Computed values

Within r2SCAN ΔSCF, the nearest metal to an H on metal at interstitial H (charge -1) in non-crystalline In-Ga oxide of metal composition In:Ga = 3:1 (remark: not checked against measurements; a learned potential made the glass; some sites may ionize in a larger cell; some sites aren't minima in HSE06; some sites include a lasting rearrangement of the glass; most sites probably have a lower form) is found to have a 1-standard-deviation spread of the In 3d XPS chemical shift over the 26 sites at which that atom is indium of 0.25 eV. The nearest metal to an H on metal at an O vacancy holding one H (charge +1) in non-crystalline In-Zn oxide of metal composition In:Zn = 2:1 was studied in LAK ΔSCF on r2SCAN geometries (remark: not checked against measurements; a learned potential made the glass; some sites aren't minima in HSE06; some sites include a lasting rearrangement of the glass), where its 1-standard-deviation spread of the In 3d XPS chemical shift over the 17 sites at which that atom is indium equals 0.26 eV.